## triclinic C9H9Br3N2O3 in P-1
r2SCAN+rVV10 results
electron occupation of the 2p subshell per nitrogen atom: 3.6
nitrogen 2p band centre (filled states only, valence band top at zero): -5.96 eV
electron occupation of the 4p subshell per bromine atom: 5.0
bromine 4p band centre (filled states only, valence band top at zero): -2.92 eV

## rhombohedral Ba6RhPt in R-3
r2SCAN meta-GGA results
principal EFG component Vzz at the Ba site: -7.43 ×10²¹ V/m²
barium electric field gradient (EFG) asymmetry parameter: 0.34
size of the Ba NMR quadrupolar coupling CQ: 42.4 MHz
maximum barium nuclear quadrupole resonance (NQR) frequency: 21.6 MHz
principal EFG component Vzz at the Rh site: -0.19 ×10²¹ V/m²
rhodium electric field gradient (EFG) asymmetry parameter: 0.00

## monoclinic HfSnGe2O7 in C2
r2SCAN meta-GGA results
electron occupation of the 4s subshell per germanium atom: 0.5
germanium 4s band centre (filled states only, valence band top at zero): -8.69 eV
electron occupation of the 4p subshell per germanium atom: 1.0
germanium 4p band centre (filled states only, valence band top at zero): -5.56 eV
electron occupation of the 2p subshell per oxygen atom: 5.0
oxygen 2p band centre (filled states only, valence band top at zero): -3.82 eV

## tetragonal MgFePt2 in P4/mmm
r2SCAN meta-GGA results
magnetization M: 0.00 μB/atom